Task: estimate the PET-MAD-S 1.6 (machine-learned potential) result for KSc<sub>2</sub>AgTe<sub>4</sub> (P2/m).
Answer: bulk modulus B<sub>0</sub> 36 GPa

Task: estimate the MACE-MPA-0 (machine-learned potential) result for PbCaSn2O6 (P4/mmm).
Answer: bulk modulus B<sub>0</sub> 149 GPa

Q: What does PBEsol give for NiTi<sub>2</sub> (Fm-3m)?
A: The bulk modulus B<sub>0</sub> is 129 GPa.

Q: What does LDA give for SnS (Fm-3m) (on the lattice of PbS)?
A: The bulk modulus B<sub>0</sub> is 47 GPa.
When unstrained SnS (gamma) is measured, the bulk modulus is 86 GPa.

Task: estimate the MACE-MPA-0 (machine-learned potential) result for CsRbGeI<sub>6</sub> (F-43m).
Answer: bulk modulus B<sub>0</sub> 11 GPa

Task: estimate the rigid-ion Morse (force field) result for Ba<sub>4</sub>ZrSn<sub>3</sub>O<sub>12</sub> (Im-3m).
Answer: bulk modulus B<sub>0</sub> 160 GPa

Q: What does SevenNet-0 (machine-learned potential) give for GdLaO<sub>3</sub> (P3m1)?
A: The bulk modulus B<sub>0</sub> is 117 GPa.

Q: What does PBE give for Sn<sub>3</sub>P<sub>4</sub> (P6<sub>3</sub>/m)?
A: The bulk modulus B<sub>0</sub> is 39 GPa.